Computed values

A tantalum atom occupying a silicon lattice site in cubic nickel disilicide in Fm-3m (chemical-potential range limited by precipitation of the pure elements or by vacancies forming spontaneously, without other compounds as competing phases) was studied in PBEsol on r2SCAN geometries (remark: not checked against measurements), where its Ta impurity formation energy in the Ni-rich limit, referenced to bulk Ta equals 0.30 eV and its Ta impurity formation energy in the Si-rich limit, referenced to bulk Ta equals 0.98 eV.
A Ga atom (bonded to 5 O; 3.68 Å from the defect) at an O vacancy holding one H (charge +1; as H on metal; the missing O was bonded to 3 Ga and 1 Zn; nearest metals Ga at 1.7 Å, Ga at 2.1 Å, Ga at 2.3 Å, Zn at 2.8 Å and Ga at 3.5 Å) in amorphous gallium-zinc oxide (5:1 Ga:Zn) was studied in r2SCAN (remark: not checked against measurements; a learned potential made the glass; without the cell's charged background, about 0.2 eV higher per unit of positive charge; with the core hole its sign may differ), where its initial-state Ga 1s binding energy relative to the average for gallium in the defect-free film equals 0.04 eV and its Ga 1s BE shift (initial state only, same atom, defective minus pristine) equals 0.01 eV.
The reaction O-SiI3* + NH3 → O-SiI2(NH2)* + HI (co-reactant's ligand exchange; following O-H* + SiI4 → O-SiI3* + HI; the grafted Si is bonded to one O of the surface) on α-cristobalite SiO2(101) at a hydroxyl coverage of 4.9 nm⁻² (one OH per silanol Si) (1.63 nm² surface cell) was studied in transition-state theory on HSE06-D3(BJ)//r2SCAN+rVV10 with a CCSD(T) cluster correction (remark: r2SCAN+rVV10 missed its lab check on barriers), where its log10 of the barrier-crossing rate in s⁻¹ per vacant site from the gas phase at 100 °C and 1 Torr equals 2.4, its log10 of the barrier-crossing rate in s⁻¹ per vacant site from the gas phase at 200 °C and 1 Torr equals 2.5, its log10 of the barrier-crossing rate in s⁻¹ per vacant site from the gas phase at 300 °C and 1 Torr equals 2.6, its log10 of the barrier-crossing rate in s⁻¹ per vacant site from the gas phase at 400 °C and 1 Torr equals 2.7, its log10 surface reaction rate constant (s⁻¹, from the adsorbed state, 100 °C) equals 6.5 and its log10 surface reaction rate constant (s⁻¹, from the adsorbed state, 200 °C) equals 8.2.
Within r2SCAN+rVV10, the reaction Zr(THF)* + THF(g) → Zr(THF)2* at a top Zr atom (originally bonded to 6 F; already out on the surface, 6.4 Å from its lattice site) on ZrO2(-111) (monoclinic, fluorinated surface, 18.0 F/nm²) (surface: rebuilt, cell area: 1.33 nm²) (remark: not checked against measurements; includes a rearrangement of the surface; the last uptake includes an O atom's return to its site; the surface has many rebuilt forms, and lower ones may exist; the surface is metastable, as it has a lower form) is found to have a reaction energy ΔE for taking up the ligand of -1.73 eV.
Within r2SCAN ΔSCF on r2SCAN+rVV10 geometries, a Cl atom (bonded to Si of the surface) of reacted SnCl4 (split into Cl3Sn (on Si) and Cl (on Si)) on Si(100)-(2×1) with every dimer capped by one OH and one H, the OH groups aligned on one side of the row (areal coverage of 0.85 per square nanometer) (remark: not checked against measurements; the surface is metastable, as it has a lower form; other products may be lower) is found to have a Cl 2p3/2 binding energy shift relative to Cl bonded to Sn in gas-phase SnCl4 of -2.55 eV, an initial-state component of the Cl 2p3/2 binding energy shift with respect to Cl bound to Sn in gaseous SnCl4 of -0.96 eV and a final-state term of ΔBE(Cl 2p3/2) vs. gas-phase SnCl4 (reference Cl bonded to Sn) of -1.59 eV.
the reaction chd* → cyclo[CH2CHCHCHCHCH]* + H* on Mo(110) precovered with 1.1 PhMe per nm² (1.75 nm² cell, chd: 1,3-cyclohexadiene) was studied in rev-vdW-DF2 (remark: this method missed its lab check on clean surfaces' barriers), where its reaction barrier measured from the adsorbed reactant equals 0.27 eV.
A complex of a lanthanum atom occupying an aluminum lattice site and a lanthanum atom occupying an aluminum lattice site in sapphire (aluminum(III) oxide) (charge +1, spin 1/2, about C1 symmetry, nucleus: Al with 6 O at 1.85 to 1.99 Å, 1.87 Å from the atom with the most spin) was studied in DD-PBE0 on HSE06 geometries, where its e²qQ/h of ²⁷Al equals 2.47 MHz and its site spin magnetisation (Voronoi-cell integration) equals -0.006 electrons.
The reaction Si2H6(g) → SiH3* + SiH3* (dissociative adsorption; the two halves go to the two atoms of one dimer) at whichever two nearby dimer atoms give the lowest path (bare Ge and bare Ge) on clean Ge(001)-2×1, strained by −3.0% in its plane (2.41 nm² cell) was studied in r2SCAN+rVV10 (remark: this method missed its lab check on barriers; a lower path may exist), where its E_a (relative to the adsorbed state) equals 0.99 eV, its apparent barrier referenced to separated reactants equals 0.44 eV, its backward reaction barrier equals 2.39 eV and its overall energy barrier (largest rise from any state to a later one) equals 0.99 eV.
Within RPBE on r2SCAN geometries, one impact of a neutral 50 eV Ar atom on initially bare TiN(100), after adding 8.4 Cl per nm² (at normal incidence, aiming point 0.1 Å from the highest-lying atom (Cl), impact line 0.10 Å from Cl 2.2 Å higher than the top and 0.10 Å from Ti at the top, slab temperature 0 K, at the maximum of the force on the projectile) (remark: not checked against measurements; one trajectory, not a mean) is found to have a P.E. w.r.t. the resting slab and a non-interacting projectile of 25.59 eV.
the aqueous cleavage of the Ge-O bond of Ge(OH)F2-OSiH3 (a cluster model of SiGe's oxide) by HF2⁻ (3 further explicit waters, etchant at 1 mol/L, associative path) was studied in LC-ωPBE-D3(BJ)/SMD//B3LYP-D4 (remark: this method missed its lab check; the change with temperature is unreliable), where its log10 of the Eyring rate constant per bond (s⁻¹) at 80 °C and 1 M etchant equals 6.3.
Within harmonic transition-state theory on RPBE//rev-vdW-DF2, the reaction Al(CH3)3* → Al(CH3)2* + CH3* on Al/Sc-terminated Al3Sc(111) precovered with 2.5 (MeCp) per nm² (2.03 nm² surface supercell) (remark: the surface itself rearranges; the layer rearranges into a higher form than its reference, and a lower one may exist; may include a further rebuilding of the surface) is found to have a log10 of the backward rate constant in site⁻¹ s⁻¹ at 300 °C and unit coverages of 7.8.
An H atom (neighbours Zn at 1.64 Å (which has 3 O), Zn at 1.84 Å (4 O); nearest O at 2.31 and 2.56 Å) at an O vacancy with one H 3.6 Å away (charge 0; as H on metal; the missing O was bonded to 1 In, 1 Ga and 2 Zn; the metals nearest to the vacant site are In at 2.0 Å, In at 2.0 Å, Zn at 2.1 Å, Ga at 2.6 Å and Zn at 3.3 Å) in amorphous In-Ga-Zn oxide (In:Ga:Zn = 1:1:2) was studied in HSE06 on r2SCAN geometries (remark: a learned potential made the glass; it may ionize in a larger cell; this form is never the stable one in HSE06), where its l = 0 component of the spin population in the atom's PAW augmentation sphere equals 0.003 electrons.
Within HISS + transition-state theory with a kT/h prefactor, oxygen vacancy (V_O) in the vicinity of the GeO2/Ge(001) interface (2.1 Å into the amorphous GeO2 from interface 1, total charge +1, reaction: Ge-H-Ge → Ge-Ge + H on a nearby anion) (remark: one path at one site in one model; the products have a lower arrangement; not checked against measurements) is found to have a zero-point-corrected log10 of the reverse reaction rate in s⁻¹ at 125 °C of -18.4 and a zero-point-corrected log10 of the reverse reaction rate in s⁻¹ at 400 °C of -5.4.
Within HSE06, a complex of a vanadium atom occupying a silicon lattice site and a fluorine atom occupying a carbon lattice site in 4H-carborundum in P63mc (4H polytype, charge +3, spin 1/2, on the quasi-cubic site of C and the quasi-cubic site of Si, about C1 symmetry, nucleus: Si with 4 C at 1.85 to 1.95 Å and 1 V at 2.58 Å, 2.58 Å from the atom with the most spin) (remark: the isotropic part lacks core polarization) is found to have a smallest-magnitude principal value of the ²⁹Si hyperfine tensor of -13.1 MHz, a middle principal silicon-29 HFC value by magnitude of -14.2 MHz and a largest-magnitude principal value of the ²⁹Si hyperfine tensor of -15.0 MHz.
H3PO4-mediated hydrolysis of the Si-O bond in the Si(CF3)(OH)2-OSiH3 cluster (low-k film or silane monolayer model) in aqueous solution (associative pathway, 3 additional explicit waters, etchant concentration 1 mol/L) was studied in ωB97M-V/SMD//B3LYP-D4 (remark: this method missed its lab check), where its gas-phase electronic term ΔE‡_gas of the Gibbs energy of activation at 25 °C equals 27.2 kJ/mol, its solvation contribution to the Gibbs free energy of activation (implicit solvent, 25 °C) equals -31.7 kJ/mol, its zero-point component ΔE_ZPE of the Gibbs activation energy at 25 °C equals -1.4 kJ/mol, its thermal enthalpy contribution to the Gibbs free energy of activation at 25 °C equals -1.8 kJ/mol and its −TΔ‡S (25 °C) equals 61.7 kJ/mol.
A Zn atom (bonded to 4 O; 2.53 Å from the defect) (the lower in coupling of 2 such) at an O vacancy holding two H (charge +2; as one H on metal and a hydroxyl; the missing O was bonded to 1 Ga and 2 Zn; nearest metals Ga at 1.7 Å, Zn at 2.1 Å, Zn at 2.1 Å, Zn at 2.9 Å and Zn at 3.8 Å) in amorphous gallium-zinc oxide (1:1 Ga:Zn) was studied in LAK on r2SCAN geometries (remark: such values missed their lab check; a learned potential made the glass), where its QCC C_Q for Zn-67 equals -29.3 MHz.